formula & symmetry & method & result \\
\hline
MgSb & Pnma & r²SCAN+rVV10 & nearest-neighbour Mg–Sb distance 2.83 Å \\
HoCr$_{4}$Al$_{8}$ & I4/mmm & DFT (r2SCAN) & Cr–Cr nearest-neighbor distance 2.59 Å; nearest-neighbour Cr–Al distance 2.60 Å; Al–Al nearest-neighbor distance 2.73 Å; nearest-neighbour Ho–Al distance 3.13 Å \\
SrAg$_{4}$Ge$_{2}$ & Cmmm & DFT (r2SCAN) & Ge–Ge nearest-neighbor distance 2.49 Å; nearest-neighbour Ag–Ge distance 2.64 Å; nearest-neighbour Sr–Ge distance 3.38 Å \\
RbP$_{3}$O$_{8}$ & P$\bar{3}$ & DFT (r2SCAN) & nearest-neighbour P–O distance 1.48 Å; nearest-neighbour Rb–O distance 2.94 Å \\
VAlAsO & P4/nmm & DFT (r2SCAN) & nearest-neighbour Al–O distance 1.95 Å; nearest-neighbour V–As distance 2.50 Å \\
Mg$_{2}$CdWN$_{4}$ & Pmn2$_{1}$ & DFT (r2SCAN) & nearest-neighbour W–N distance 1.86 Å; nearest-neighbour Mg–N distance 2.07 Å; nearest-neighbour Cd–N distance 2.25 Å \\
LaY7 & Fm-3m & DFT (r2SCAN) & nearest-neighbour La–Y distance 3.64 Å; Y–Y nearest-neighbor distance 3.64 Å \\
RbKAgF6 & Cm & DFT (r2SCAN) & nearest-neighbour Ag–F distance 1.92 Å; nearest-neighbour Rb–F distance 2.82 Å; nearest-neighbour K–F distance 2.83 Å \\